DFT results

Ni₂Si (Pnma), Sᵢ diffusion, rate-limiting saddle point for migration along [010], 6 Ni + 3 Si around S, Si host atoms displaced from ideal positions / r2SCAN (remark: rough, from a coarse k-mesh) / V_rel 19.5 Å3
N-incorporated SiO₂ on 4H-SiC(112̄0), Si atom (bonded to 1 O at 1.61 Å, 2 N at 1.72 to 1.87 Å and 1 C at 1.86 Å; 2.0 Å from the defect's centre; 0.7 Å into the 4H-SiC from the interface) at interstitial H (charge +1; 1.9 Å into the 4H-SiC from the interface) in a stack / PBEsol ΔSCF on HSE06 geometries (remark: atoms' shifts narrowly missed their lab check; one small model of the interface; the frozen core made Si's shifts 12% too large in test molecules) / Si 2p binding energy minus its average over interior sites of the 4H-SiC without the defect 2.17 eV / initial-state part of ΔEB(Si 2p) w.r.t. the mean EB of interior sites in 4H-SiC with the defect absent 1.69 eV / final-state shift ΔE_final(Si 2p) vs. the mean line inside defect-free 4H-SiC 0.48 eV